α-germanium monotelluride [R3m, #160], Na at the Ge position; DD-RSH-CAM; distance from the Na atom to its nearest neighbour, Te (charge -1) 3.05 Å; displacement of the Na atom from the lattice site (charge -1) 0.16 Å